Computed values

Crystal; Symmetry; Case; Functional; Result
Al2O3: the α-Al2O3(0001) surface with 2 Al and 2 F added, and 1 O removed, structure fea14a; -; -; PBEsol; net change in energy since the start 0.09 eV
NaAuSn; Pnma, #62; (111)-oriented surface; r2SCAN; surface energy γ 0.57 J/m²
Al4GeAs2I2; C2221; -; r2SCAN+rVV10; formation enthalpy -0.46 eV per atom
MgICl; P-3m1, #164; -; r2SCAN; r2SCAN electronic dielectric constant 3.46
TiP2S6; Fdd2, #43; -; HSE06; computed smallest direct band-gap energy E_g,dir 2.32 eV
Ba3Pt2; P-3m1, #164; (0001)-oriented surface; r2SCAN+rVV10; workfunction 2.64 eV
Gd2RuPd; Amm2; -; r2SCAN; computed energy band gap 0.00 eV
hexagonal Laves phase CeOs2; -; (10-12)-oriented surface; PBE; surface energy γ 1.81 J/m²
ZrW; Pm-3m, #221; -; PBE; formation enthalpy 0.25 eV per atom
YTe5; Fmm2, #42; without spin polarization; r2SCAN+rVV10; "theoretical density 5.49 g/cm3; crystal binding energy relative to isolated atoms 3.40 eV per atom; N(E_F) 0.404 per eV per atom"
RuIrP; Pnma, #62; -; r2SCAN; net magnetic moment μ 0.00 μB/atom
Pt2InSn; P-6m2; -; PBEsol; atomic volume 20.0 Å^3/atom